Compound; Symmetry; Method; Minimum eigenvalue of the electron-phonon resistivity tensor ρe-ph at room temperature [μΩ-cm]
hexagonal WRh₃; P6₃/mmc, no. 194; r2SCAN; 19.03